compound	symmetry	theory	result	experiment
BaAu5In	I-4m2	DFT (r2SCAN)	volume 21.6 Å³ per atom	-
TeSe	P1	hybrid DFT (HSE06)	computed least direct gap 1.09 eV; computed band gap with spin-orbit coupling 0.86 eV; computed least direct gap with spin-orbit coupling 0.91 eV	Se0.5Te0.5 (alloy, P3121): optical gap = 0.75 eV (approximate, nominal composition, optical absorption)
Ba3Pt2Zn4	C2/m	DFT (r2SCAN)	absorption of a small sphere in water (400 to 700 nm) 27 μm²/μm³; absorption of a small sphere in water (700 to 1350 nm) 8.3 μm²/μm³	-
CsCuCdS2	Cmme	r2SCAN+rVV10	formation energy -0.88 eV per atom	-
CsBa2PuO5	Immm	r2SCAN+U	quadrupole coupling size (Ba) 52.3 MHz; highest NQR line (Ba) 26.9 MHz	-
La12Ni6Zn	Im-3	DFT (r2SCAN)	mean Bader basin volume (La) 28.7 Å³; mean Bader basin volume (Ni) 22.5 Å³; mean Bader basin volume (Zn) 38.5 Å³	-
Pu2SbTe	P4/mmm	r2SCAN+rVV10	mean interband ε2 from 800 to 2500 nm 14	-
Ca3FeCl8	C222	r2SCAN+U+rVV10 shifted to the HSE06 gap	refractive index at 589 nm (along a) 1.70; refractive index at 589 nm (along b) 1.72; refractive index at 589 nm (along c) 1.72	-
AcNiF6	C2/m	r2SCAN+U shifted to the HSE06 gap	onset of direct absorption at 1 per μm 3.02 eV; computed onset above band gap 0.36 eV; onset of direct absorption at 10 per μm 4.88 eV; direct absorption at 589 nm 0.00 per μm; efficiency of an ideal solar cell 0.5 μm thick by direct absorption 3.7 %	-
Ag4RhF7	C2/m	hybrid DFT (HSE06)	computed least direct gap 2.07 eV; computed band gap with spin-orbit coupling 1.93 eV	-
BaCaFeSe3	Cmcm	r2SCAN+rVV10 shifted to the HSE06 gap	refractive index at long wavelengths 2.30; electronic permittivity 5.28; refractive index at 589 nm 2.46; birefringence at long wavelengths 0.021; birefringence at 589 nm 0.112; onset of direct absorption at 1 per μm 2.50 eV	-
Ho6CoTe2	P-62m	r2SCAN+rVV10	density 9.47 g/cm³	-